a-Al$_2$O$_3$ (7.2 OH/nm²), Mo(CO)6 adsorbed on a full inhibitor layer of aniline (bound by aniline + OH* → C6H6N* + H2O; 4.5 per nm²), less one molecule per cell,, 1.11 nm² cell by ωB97M-V//r2SCAN+rVV10 (remark: not checked against measurements; one patch of a glass that a learned potential made; the slab has a lower form) => non-dissociative adsorption energy (negative if bound) -0.50 eV
bare (100) face of TiN, tricarbonyl(trimethylenemethane)ruthenium adsorbed on a full inhibitor layer of butyltrihydroxysilane (bound by Si(nBu)(OH)3 → SiC4H11O3* + ½ H2; 5.6 per nm²), 1.78 nm² cell by r2SCAN+rVV10 (remark: not checked against measurements; its electronic state is in doubt) => non-dissociative adsorption energy (negative if bound) -0.36 eV
clean (0001) surface of ruthenium, tricarbonyl(trimethylenemethane)ruthenium adsorbed on a full inhibitor layer of butylphosphonic acid (bound by BuPO3H2 → PC4H10O3* + ½ H2; 5.7 per nm²), 1.57 nm² cell by rev-vdW-DF2//r2SCAN+rVV10 (remark: not checked against measurements; the reference layer relaxed to a lower form) => non-dissociative adsorption energy (negative if bound) -0.33 eV
clean (111) surface of copper, trichloro(cyclopentadienyl)hafnium adsorbed, 0.88 nm² cell by rev-vdW-DF2//r2SCAN+rVV10 (remark: this method missed its lab check on desorption) => non-dissociative adsorption energy (negative if bound) -0.66 eV